Simulation summary

the gas-phase reaction LaEt3 + NH3 → LaEt2(NH2) + C2H6; CCSD(T)//PBE0-D3(BJ) (remark: not checked against measurements); reaction enthalpy at 298 K: -111.0 kJ mol⁻¹
gas-phase reaction Al(iPr-amd)(C2H5)2 → Al(iPr-amd) + CH3CH2CH2CH3, iPr-amd: N,N'-diisopropylacetamidinate; r²SCAN+rVV10//PBE0-D3(BJ) (remark: not checked against measurements); reaction enthalpy at 298 K: 171.6 kJ mol⁻¹
gas-phase reaction BiH2Et → BiH3 + C2H4; ωB97M-V//PBE0-D3(BJ) (remark: not checked against measurements); reaction enthalpy at 298 K: 98.2 kJ mol⁻¹; Gibbs free energy of reaction at 298 K and 1 bar: 58 kJ mol⁻¹; Gibbs free energy of reaction at 500 K and 1 bar: 30 kJ mol⁻¹; Gibbs free energy of reaction at 700 K and 1 bar: 3 kJ mol⁻¹
gas-phase reaction TaCl4(NiPr2) → TaHCl4 + iPrN=CMe2; r²SCAN-D4//PBE0-D3(BJ) (remark: not checked against measurements); reaction enthalpy at 298 K: 181.0 kJ mol⁻¹